1. gamma-In2Se3, Se hopping between interstitial positions, path: the easiest: HSE06 on a learned potential's paths barrier height for migration 0.37 eV
2. ordered In0.5Ga1.5O3 (P-1), In on the Ga site (In_Ga), 2i, frac. coords. 0.42 0.69 0.82, growth conditions minimizing the defect's E_form: r²SCAN with HSE06 band edges ΔHf (EF = E_VBM + Eg/2) 0.17 eV
3. monoclinic Na3VF6(10-1), top layer F, then F: r²SCAN+U vertical relaxation of surface fluorine (negative towards the centre of the slab) -0.17 Å
4. In2AsP (P-4m2), (001) surface, ending in half a plane of In over As, from the bulk band edges: HSE06 electron affinity χ 4.02 eV
5. Ca2Ge3O8 (C2/m), La atom occupying a Ca lattice site (La_Ca), under the most favorable growth conditions for the defect: r²SCAN with HSE06 band edges charge-state +1 formation energy (EF at the VB maximum) -2.73 eV, charge-state -1 formation energy (EF at the VB maximum) 6.70 eV
6. CuPt-ordered Ga0.5Al0.5As (R3m), Mg atom occupying a Ga lattice site (Mg_Ga): r²SCAN with HSE06 band edges acceptor level (0/-) above Ev 0.04 eV, acceptor level (0/-) below Ec 1.67 eV
7. chalcopyrite MgSnAs2 (I-42d), Li on Mg's site: r²SCAN+rVV10 with HSE06 band edges acceptor level (0/-) above Ev 0.03 eV, acceptor level (0/-) below Ec 1.27 eV
8. ZrNbO4 (I41md), (110) surface, ending in 2 O over ZrNb: r2SCAN surface energy σ 1.12 J/m^2
9. BaCo2V2O8(101) (I4_1/acd), top layer O (out of CoO2), then CoO (out of CoO2) and O: r²SCAN+U on-site magnetic moment μ of the outermost Co atoms 2.50 μB
10. Ca3LaIr(11-1) (C2/m), top layer Ca, then Ca and CaLa: r2SCAN electron work function 2.65 eV
11. BaMgO2 (P4/nmm), Ba interstitial (Ba_i): DD-RSH-CAM (remark: further charges may be stable) double donor level (2+/+) above Ev 5.22 eV, double donor level (2+/+) below Ec 0.45 eV
12. BaSrIrCu (R3m): r²SCAN+rVV10 Fermi-level density of states g(EF) in the presence of SOC 0.41 per eV per atom
13. SrAg2Al5(103) (Immm), top layer Ag, then 2 Al: r2SCAN vertical relaxation of surface silver (negative towards the centre of the slab) -0.15 Å
14. Al2GeSe (I-42d), Se on the Al site (Se_Al): r²SCAN with HSE06 band edges (remark: further charges may be stable) unpaired-spin count for q = 0 1, unpaired-spin count for q = -1 0.00
15. ScPd2In4(101) (P4/mmm), top layer In, then In and 2 Pd and, on the other side, top layer Sc, then In: r2SCAN avg. surface energy γs 1.09 J/m^2, mean surface stress (fxx + fyy)/2 (tension positive) 1.0 N/m
16. KNOF2(210) (Pnma), top layer F, then N: r2SCAN position of filled surface states above the valence band edge 0.19 eV, direction-averaged surface stress (tensile positive) 0.1 N/m